Calculated properties

- an extra La atom in amorphous Ga2O3, charge +3, mean over cells' lowest sites: r²SCAN (remark: a learned potential made the glass) net Bader charge of La 2.23 e, N↑ − N↓ 0 μB